Calculated properties

With MACE-MPA-0 (machine-learned potential), we obtain for CrFeIrPt (Pmm2) (1 + 1 superlattice) (remark: not the ground state) an atomic volume of 14 A^3/atom.

Calculations on Mg<sub>2</sub>LaSmCu<sub>4</sub> (P-3m1) (2 + 2 superlattice) with SevenNet-0 (machine-learned potential) yield an atomic volume of 20 A^3/atom.